Computed values

Calculations on WMo$_{3}$SeTe$_{7}$ (space group P3m1, trigonal) (under biaxial strain of -0.75% in the (0001) plane) with rVV10 yield an electron effective mass of 0.57 m0. With GGA-PBE, we obtain for GeSiN$_{2}$O (space group Cm, monoclinic) (ε_[010] = +3%, uniaxial) (remark: doubtful) a ΔE vs. the undeformed cell of 7.661 meV per atom. Calculations on Sb$_{2}$O$_{3}$ (space group P4$_{2}$/mcm, tetragonal) with r²SCAN (remark: doubtful) yield an electronic DOS in a window of about ±0.2 eV centered on the Fermi energy of 0.058 states/eV per atom. Calculations on Cu$_{2}$NiSn (space group Amm2, orthorhombic) (ε_[010] = -1.2%, uniaxial) with GGA-PBEsol yield a longest Cu bond length in the first coordination shell of 2.864 Å and an average Poisson strain of 0.418 %. With SevenNet-l3i5 (machine-learned potential), we obtain for LiAuTa$_{2}$O$_{6}$ (space group R3, rhombohedral) a lowest zone-center optical phonon frequency (negative if imaginary) of 48.57 cm^-1. Calculations on ZnSnN$_{2}$ (space group R$\bar{3}$m, rhombohedral) with GGA-PBEsol (remark: doubtful: the cell is unstable against strain in DFT) yield a C44 of 23.07 GPa, an isotropic Poisson ratio (VRH) of 0.389, a longitudinal wave velocity of the polycrystalline aggregate of 5.563 km/s, a transverse sound velocity v$_{t}$ of the polycrystalline aggregate of 2.373 km/s and a θ$_{D}$ from the mean sound velocity of 358.0 K. Calculations on NaBiTe2 (space group P3m1) with GGA-PBE yield a V/N of 42 Å3/atom. Calculations on Pb$_{4}$As (space group I4/mmm, tetragonal) with GGA-PBE yield a V/N of 30 Å3/atom.